Simulation summary

1. monoclinic WO₃ (space group No. 14), Pᵢ, in the growth that favours it most, with chemical potentials relative to the elements of -2.79 eV for P: r2SCAN with HSE06 band edges (remark: a lower state may be missing; not checked against measurements) formation energy E_f of the defect with charge +3 for a Fermi level at the top of the valence band -5.56 eV
2. cubic BN (space group No. 216), Si_{N}, in the growth that favours it most, with chemical potentials relative to the elements of 0 eV for Si and -2.57 eV for N: r2SCAN with HSE06 band edges + a polaron self-interaction correction (remark: not converged with the cell's size; not checked against measurements) formation energy E_f of the defect with charge 0 for a Fermi level at the top of the valence band 9.63 eV
3. zinc-blende GeSi, Cr_{Si}, in the growth that favours it most, with chemical potentials relative to the elements of -0.79 eV for Cr and 0 eV for Si: r2SCAN with HSE06 band edges (remark: not checked against measurements) formation energy E_f of the defect with charge 0 for a Fermi level at the top of the valence band 2.74 eV, formation energy E_f of the defect with charge -1 for a Fermi level at the top of the valence band 3.50 eV, formation energy E_f of the defect with charge -2 for a Fermi level at the top of the valence band 4.79 eV, formation energy (E_F = E_g/2) 2.74 eV
4. m-HfO₂, Si_{Hf}, with the pure elements as reservoirs: HSE06 (remark: a hybrid suits this metal reservoir poorly; not checked against measurements) formation energy E_f of the defect with charge -2 for a Fermi level at the top of the valence band 14.48 eV
5. monoclinic B₄C (space group No. 8), Crᵢ, in the growth that favours it most, with chemical potentials relative to the elements of -0.74 eV for Cr: r2SCAN with HSE06 band edges (remark: a lower state may be missing; not checked against measurements) formation energy E_f of the defect with charge +1 for a Fermi level at the top of the valence band 3.88 eV, formation energy E_f of the defect with charge 0 for a Fermi level at the top of the valence band 5.58 eV, formation energy E_f of the defect with charge -1 for a Fermi level at the top of the valence band 8.50 eV, formation energy E_f of the defect with charge -2 for a Fermi level at the top of the valence band 11.78 eV, formation energy E_f of the defect with charge -3 for a Fermi level at the top of the valence band 15.66 eV, formation energy (E_F = E_g/2) 5.58 eV
6. beta-Si₃N₄ (space group No. 176), Cr_{Si}, in the growth that favours it most, with chemical potentials relative to the elements of -0.72 eV for Cr and -1.6 eV for Si: r2SCAN with HSE06 band edges (remark: an unsure finite-size correction; not checked against measurements) formation energy E_f of the defect with charge -3 for a Fermi level at the top of the valence band 15.44 eV, formation energy E_f of the defect with charge -4 for a Fermi level at the top of the valence band 21.33 eV
7. c-In₂O₃, C_{In}, on the 24d site with 6 O neighbours at a mean 2.19 Å, in the growth that favours it most, with chemical potentials relative to the elements of 0 eV for C and -1.57 eV for In: r2SCAN with HSE06 band edges (remark: not checked against measurements) formation energy E_f of the defect with charge +1 for a Fermi level at the top of the valence band -0.19 eV, formation energy (E_F = E_g/2) 1.11 eV
8. As2Se3 (space group C2/m), Br on Se's site, on the 4i site with 3 As neighbours at a mean 2.62 Å, in the growth that favours it most, with chemical potentials relative to the elements of -1.08 eV for Br and -0.2 eV for Se: r2SCAN+rVV10 with HSE06 band edges (remark: not checked against measurements) formation energy E_f of the defect with charge +1 for a Fermi level at the top of the valence band 0.13 eV, formation energy E_f of the defect with charge -1 for a Fermi level at the top of the valence band 1.76 eV, formation energy (E_F = E_g/2) 0.66 eV
9. wurtzite GaN (space group No. 186), Feᵢ, in the growth that favours it most, with chemical potentials relative to the elements of -0.09 eV for Fe: r2SCAN with HSE06 band edges (remark: a lower state may be missing; not checked against measurements) formation energy E_f of the defect with charge +2 for a Fermi level at the top of the valence band 1.61 eV, formation energy E_f of the defect with charge +1 for a Fermi level at the top of the valence band 3.35 eV, formation energy E_f of the defect with charge 0 for a Fermi level at the top of the valence band 6.32 eV, formation energy E_f of the defect with charge -1 for a Fermi level at the top of the valence band 10.53 eV, formation energy (E_F = E_g/2) 4.82 eV
10. ceria (CeO₂) (space group No. 225), N_{O}, in the growth that favours it most, with chemical potentials relative to the elements of -1.03 eV for N and -3.28 eV for O: r2SCAN with HSE06 band edges (remark: an unsure finite-size correction; not checked against measurements) formation energy E_f of the defect with charge +5 for a Fermi level at the top of the valence band -4.81 eV
11. rhombohedral YOF (space group No. 166), Ru_{Y}, in the growth that favours it most, with chemical potentials relative to the elements of 0 eV for Ru and -7.19 eV for Y: r2SCAN with HSE06 band edges (remark: not checked against measurements) formation energy E_f of the defect with charge -3 for a Fermi level at the top of the valence band 16.15 eV, formation energy (E_F = E_g/2) 2.72 eV
12. wurtzite AlN (space group No. 186), Ru_{Al}, with the pure elements as reservoirs: HSE06 (remark: a hybrid suits this metal reservoir poorly; not checked against measurements) formation energy E_f of the defect with charge -2 for a Fermi level at the top of the valence band 14.12 eV, formation energy E_f of the defect with charge -3 for a Fermi level at the top of the valence band 19.68 eV
13. cuprite (Cu₂O), Si_{Cu}, in the growth that favours it most, with chemical potentials relative to the elements of -5.92 eV for Si and 0 eV for Cu: r2SCAN with HSE06 band edges (remark: not checked against measurements) formation energy E_f of the defect with charge +1 for a Fermi level at the top of the valence band 5.11 eV, formation energy (E_F = E_g/2) 6.12 eV
14. tetragonal TiBaO₃, Ta_{Ba}, in the growth that favours it most, with chemical potentials relative to the elements of -0.71 eV for Ta and -2.29 eV for Ba: r2SCAN with HSE06 band edges + a polaron self-interaction correction (remark: the perfect host is probably unstable at 0 K; not checked against measurements) formation energy E_f of the defect with charge +2 for a Fermi level at the top of the valence band -3.38 eV
15. ferroelectric LiTaO3 (space group R3c), La on Ta's site, in the growth that favours it most, with chemical potentials relative to the elements of -8.2 eV for La and -8.51 eV for Ta: r2SCAN with HSE06 band edges + a polaron self-interaction correction (remark: not converged with the cell's size; not checked against measurements) formation energy E_f of the defect with charge -1 for a Fermi level at the top of the valence band 6.51 eV
16. B-Nb₂O₅, Ruᵢ, with the pure elements as reservoirs: HSE06 (remark: a lower state may be missing; a hybrid suits this metal reservoir poorly; not checked against measurements) formation energy E_f of the defect with charge +1 for a Fermi level at the top of the valence band -1.42 eV
17. tetragonal GeO₂, Zr_{Ge}, in the growth that favours it most, with chemical potentials relative to the elements of -5.92 eV for Zr and 0 eV for Ge: r2SCAN with HSE06 band edges (remark: not checked against measurements) formation energy E_f of the defect with charge 0 for a Fermi level at the top of the valence band 1.64 eV, formation energy (E_F = E_g/2) 1.64 eV
18. 2H-MoSe₂, Y_{Mo}, in the growth that favours it most, with chemical potentials relative to the elements of -5.57 eV for Y and -2.27 eV for Mo: r2SCAN+rVV10 with HSE06 band edges (remark: not checked against measurements) formation energy E_f of the defect with charge +1 for a Fermi level at the top of the valence band 3.60 eV, formation energy E_f of the defect with charge 0 for a Fermi level at the top of the valence band 3.48 eV, formation energy E_f of the defect with charge -1 for a Fermi level at the top of the valence band 3.82 eV, formation energy E_f of the defect with charge -2 for a Fermi level at the top of the valence band 4.59 eV, formation energy E_f of the defect with charge -3 for a Fermi level at the top of the valence band 5.85 eV, formation energy (E_F = E_g/2) 3.13 eV
19. alpha-AlF₃ (space group No. 167), As_{F}, with the pure elements as reservoirs: HSE06 (remark: not checked against measurements) formation energy E_f of the defect with charge 0 for a Fermi level at the top of the valence band 9.94 eV, formation energy E_f of the defect with charge -1 for a Fermi level at the top of the valence band 17.37 eV, formation energy E_f of the defect with charge -2 for a Fermi level at the top of the valence band 26.57 eV
20. B-Ta₂O₅, Cu_{Ta}, with the pure elements as reservoirs: HSE06 (remark: a hybrid suits this metal reservoir poorly; not checked against measurements) formation energy E_f of the defect with charge 0 for a Fermi level at the top of the valence band 11.85 eV, formation energy E_f of the defect with charge -2 for a Fermi level at the top of the valence band 15.28 eV, formation energy E_f of the defect with charge -3 for a Fermi level at the top of the valence band 17.09 eV, formation energy E_f of the defect with charge -4 for a Fermi level at the top of the valence band 21.59 eV
21. corundum (Al₂O₃), Ge_{Al}, in the growth that favours it most, with chemical potentials relative to the elements of 0 eV for Ge and -4.1 eV for Al: r2SCAN with HSE06 band edges (remark: an unsure finite-size correction; not checked against measurements) formation energy E_f of the defect with charge -3 for a Fermi level at the top of the valence band 24.09 eV
22. monoclinic ZrO₂, Pd_{Zr}, in the growth that favours it most, with chemical potentials relative to the elements of -0.08 eV for Pd and -9.04 eV for Zr: r2SCAN with HSE06 band edges (remark: an unsure finite-size correction; not checked against measurements) formation energy E_f of the defect with charge -4 for a Fermi level at the top of the valence band 15.89 eV
23. orthorhombic ZrHfO₄ (space group No. 65), Fᵢ, in the growth that favours it most, with chemical potentials relative to the elements of -2.81 eV for F: r2SCAN with HSE06 band edges (remark: a lower state may be missing; the host itself is unstable; the chemical potentials are unsure; not checked against measurements) formation energy E_f of the defect with charge -1 for a Fermi level at the top of the valence band 4.12 eV, formation energy (E_F = E_g/2) 1.47 eV
24. cubic Y₂O₃ (space group No. 206), Alᵢ, with the pure elements as reservoirs: HSE06 (remark: a lower state may be missing; not checked against measurements) formation energy E_f of the defect with charge -1 for a Fermi level at the top of the valence band 9.62 eV
25. cubic AlSb, O_{Sb}, in the growth that favours it most, with chemical potentials relative to the elements of -5.61 eV for O and -0.48 eV for Sb: r2SCAN+rVV10 with HSE06 band edges (remark: an unsure finite-size correction; not checked against measurements) formation energy E_f of the defect with charge -3 for a Fermi level at the top of the valence band 8.47 eV
26. rhombohedral GaInZnO₄ (space group No. 160), Ge_{Zn}, in the growth that favours it most, with chemical potentials relative to the elements of 0 eV for Ge and -0.42 eV for Zn: r2SCAN with HSE06 band edges + a hydrogenic model with r2SCAN's band mass (remark: not checked against measurements) formation energy E_f of the defect with charge +1 for a Fermi level at the top of the valence band -2.47 eV, formation energy E_f of the defect with charge 0 for a Fermi level at the top of the valence band 0.53 eV
27. GaAl7N8 (space group Cm), C on N's site, an ordered alloy, on the 2a site with 3 Al + 1 Ga neighbours at a mean 1.91 Å, in the growth that favours it most, with chemical potentials relative to the elements of 0 eV for C and -1.3 eV for N: r2SCAN with HSE06 band edges (remark: an unsure finite-size correction; not checked against measurements) formation energy E_f of the defect with charge +5 for a Fermi level at the top of the valence band 2.68 eV, formation energy E_f of the defect with charge +4 for a Fermi level at the top of the valence band 2.70 eV
28. diamond (C), Alᵢ, in the growth that favours it most, with chemical potentials relative to the elements of -0.47 eV for Al: r2SCAN with HSE06 band edges (remark: a lower state may be missing; not checked against measurements) formation energy E_f of the defect with charge +1 for a Fermi level at the top of the valence band 16.00 eV, formation energy E_f of the defect with charge 0 for a Fermi level at the top of the valence band 18.15 eV
29. 3R-MoS₂, Si_{Mo}, in the growth that favours it most, with chemical potentials relative to the elements of -0.26 eV for Si and -0.98 eV for Mo: r2SCAN+rVV10 with HSE06 band edges (remark: not checked against measurements) formation energy E_f of the defect with charge +1 for a Fermi level at the top of the valence band 3.81 eV, formation energy E_f of the defect with charge 0 for a Fermi level at the top of the valence band 3.59 eV, formation energy E_f of the defect with charge -1 for a Fermi level at the top of the valence band 3.99 eV, formation energy E_f of the defect with charge -2 for a Fermi level at the top of the valence band 4.75 eV, formation energy (E_F = E_g/2) 3.28 eV
30. hexagonal La₂O₃ (space group No. 164), Moᵢ, with the pure elements as reservoirs: HSE06 (remark: a lower state may be missing; an unsure finite-size correction; a hybrid suits this metal reservoir poorly; not checked against measurements) formation energy E_f of the defect with charge +6 for a Fermi level at the top of the valence band -10.63 eV
31. CuAu-ordered AlGaAs₂ (space group No. 115), Sn_{As}, an ordered alloy, in the growth that favours it most, with chemical potentials relative to the elements of 0 eV for Sn and -0.9 eV for As: r2SCAN with HSE06 band edges (remark: not checked against measurements) formation energy E_f of the defect with charge 0 for a Fermi level at the top of the valence band 1.57 eV, formation energy E_f of the defect with charge -1 for a Fermi level at the top of the valence band 2.15 eV, formation energy (E_F = E_g/2) 1.23 eV
32. zinc-blende CdS (space group No. 216), Asᵢ, with the pure elements as reservoirs: HSE06 (remark: a lower state may be missing; the guest may have taken a host atom's site; not checked against measurements) formation energy E_f of the defect with charge +3 for a Fermi level at the top of the valence band 0.09 eV, formation energy E_f of the defect with charge -1 for a Fermi level at the top of the valence band 5.12 eV